{"compound": "Y2ZnPtO6", "space_group": "P21/c", "method": "r2SCAN shifted to the HSE06 gap", "onset of direct absorption at 1 per μm [eV]": 3.96, "theoretical onset above band gap [eV]": 0.42, "onset of direct absorption at 10 per μm [eV]": 4.32, "direct absorption at 589 nm [per μm]": 0.00, "efficiency of an ideal solar cell 0.5 μm thick by direct absorption [%]": 0.2}
{"compound": "LiNbIrIn", "space_group": "F4̄3m, No. 216", "method": "r²SCAN", "volume [Å³/atom]": 16}
{"compound": "W₂B", "space_group": "I4/mcm, No. 140", "method": "r²SCAN", "absorption of a small sphere in water (400 to 700 nm) [μm²/μm³]": 11, "absorption of a small sphere in water (700 to 1350 nm) [μm²/μm³]": 6.0}
{"compound": "WFe₄Al", "space_group": "F4̄3m, No. 216", "method": "r²SCAN", "remark": "metallic, and in good metals electrons carry most of the heat", "bulk over shear modulus": 1.69, "longitudinal sound speed [km/s]": 5.72, "transverse sound speed [km/s]": 3.29, "mean sound speed [km/s]": 3.65, "Debye temperature [K]": 467, "minimum lattice thermal conductivity [W/(m K)]": 1.3}
{"compound": "RbB6", "space_group": "Pm-3m", "method": "r²SCAN", "mean Bader charge (Rb) [e]": 0.76, "mean Bader charge (B) [e]": -0.13}
{"compound": "CdThBr6", "space_group": "R-3", "method": "r2SCAN+rVV10", "electron mass (in the ab plane) [m_e]": 1.7, "electron mass (along c) [m_e]": 1.2}
{"compound": "La₂Al₂Ge", "space_group": "Cmcm, No. 63", "method": "r²SCAN", "electrons per atom (filled shells, Ge 4s)": 1.3, "band centre from the Fermi level (filled shells, Ge 4s) [eV]": -8.52, "electrons per atom (filled shells, Ge 4p)": 3.0, "band centre from the Fermi level (filled shells, Ge 4p) [eV]": -2.25}
{"compound": "ScMgPd2", "space_group": "Fm-3m", "method": "r²SCAN", "mean Bader charge (Sc) [e]": 1.63, "mean Bader charge (Mg) [e]": 1.56, "mean Bader charge (Pd) [e]": -1.60}